First-principles data

Sr3BiO6 (space group R-3) by r2SCAN (remark: without LO-TO splitting) -> highest-frequency Γ mode without LO–TO splitting 572 cm^-1
WMo3Te2Se2S4 (space group P3m1, no. 156) by r2SCAN+rVV10 -> mean atomic volume 20 A^3/atom
MnPd7 (space group Fm-3m, no. 225) by r2SCAN -> Raman efficiency dS/dΩ of the most intense line 0 ×10⁻⁹ per cm per sr, sum of the scattering efficiencies of all Raman lines 0 ×10⁻⁹ per cm per sr
Y4Fe3B6 (space group C2/m, no. 12) by r2SCAN -> average self-force constant of Y 153 N/m, average self-force constant of Fe 147 N/m, average self-force constant of B 249 N/m